1. orthorhombic CaLaCu4 in No. 44, on the lattice of CaLaAu4: PBEsol (remark: without LO-TO splitting) top zone-centre optical mode 165 cm⁻¹
2. orthorhombic AuCNS in No. 58: PBEsol highest Γ-point phonon frequency of the simulation cell 2150 cm⁻¹
3. monoclinic TaV5N3 in No. 8: PET-OMat-S (machine-learned potential) G_H 110.8 GPa, modulus of elasticity (Hill average) 290.9 GPa, highest Γ-point phonon frequency of the simulation cell 671.0 cm⁻¹, ΔE_mix vs. P-31m Ta2N and P-31m V2N 32.05 meV/atom, Poisson's ratio ν_H in the Hill approximation 0.312, v_L (polycrystal) 7.150 km/s
4. rhombohedral CdZn4SeTe4 in No. 160, +2.4% biaxial strain in the (10-10) plane: PBEsol (remark: without LO-TO splitting) top zone-centre optical mode 209 cm⁻¹
5. MgP2 in I4122, on the lattice of MgAs2: HSE06 calculated bandgap 1.77 eV
6. monoclinic Ir2Bi2SeS in No. 4: r2SCAN+D3(BJ) (remark: doubtful) harmonic average of the effective mass of holes over crystal directions 0.360 m_e
7. tetragonal In3BN2P2 in No. 115, +1.5% biaxial strain in the (001) plane: PBEsol frequency of the lowest Γ-point optical mode (negative values denote imaginary frequencies) 68.60 cm⁻¹
8. MoNb5N6 in P-62m: PBEsol formation energy from the elements -1.16 eV/atom